Simulation summary

When chalcopyrite CuAlS2 (I-42d, no. 122) (+1% axial strain in the [001] direction) is calculated with DFT-PBEsol, the calculated electronic band gap is 1.73 eV. In the lab, unstrained CuAlS2 (chalcopyrite, I-42d) shows a band gap of 3.49 eV (300 K, direct, electroreflectance). We ran DFT-HSE06 on Na2CuNbS4 (I-42m, no. 121) and found that its calculated electronic band gap is 1.84 eV.